| Crystal | Symmetry | Functional | C<sub>46</sub> [GPa] |
|---|---|---|---|
| NbCl4 | C2/m | r2SCAN+rVV10 | 1.1 |